DFT results

crystal; system; method; remark; quadrupole coupling C_Q of ¹⁷O [MHz]
amorphous InGaZnO4 (cooled at 3 K/ps); "O atom (bonded to 3 In; 3.25 Å from the defect) at interstitial H (charge +1; as a hydroxyl; nearest metals Zn at 2.4 Å, Zn at 2.4 Å, In at 2.6 Å, Zn at 2.7 Å and In at 2.9 Å)"; HSE06 on r2SCAN geometries; "such values missed their lab check; a learned potential made the glass"; 4.93